Q: What does HSE06 give for K2SeO3 (P-3)?
A: The calculated Eg is 5.8 eV.

Q: What does HSE06 give for lithium metaplumbate (Li2PbO3) (#15)?
A: The magnetic moment is 0.0 μB/atom.

Q: What does PBEsol give for the yttrium copper selenide YCuSe2 (#160)?
A: The phonon ⟨Γ/ω⟩ at 300 K (PBEsol, BTE) is 7.8 %, the κL along the lowest-κL direction (PBEsol, 300 K) is 1.83 W/m·K, the κL,max/κL,min (PBEsol, 300 K) is 1.2, the lattice thermal conductivity along the most conductive direction at 300 K from the Boltzmann transport equation with PBEsol is 2.14 W/m·K, the PBEsol BTE phonon MFP at 50% thermal conductivity accumulation at 300 K is 37.4 nm and the average lattice thermal conductivity of the isotopically pure crystal at 300 K (BTE, PBEsol) is 2.04 W/m·K.

Q: What does PBEsol give for Heusler AlPd2Sc (#225)?
A: The magnetic moment is 0.0 μB/atom.